{"compound": "Rb6H4IBr", "space_group": "C2/m", "method": "r2SCAN meta-GGA", "calculated band gap [eV]": 3.69}